Calculations on D022 vanadium trialuminide in I4/mmm, No. 139 (-1% (110) biaxial strain) with DFT (LDA) yield a density of states within about 0.2 eV of the Fermi level of 0.245 states/eV per atom, a mean Fermi velocity of 2.023 10⁵ m/s, an energy relative to the unstrained cell of 3.211 meV/atom and a mean in-plane stress, positive in tension of -3.649 GPa.